Calculated properties

compound; system; method; surface distortion energy [eV]; adsorbate preparation energy [eV]; E_int between the deformed adsorbate and surface [eV]; nonlocal vdW term of the adsorption energy [eV]
AlEt3 adsorbed on hydroxylated bixbyite Y2O3(111), with 3.1 bridging OH per nm²; adsorbed as the whole molecule, 0.52 per square nanometre; r2SCAN+rVV10; 0.44; 0.91; -4.26; -0.59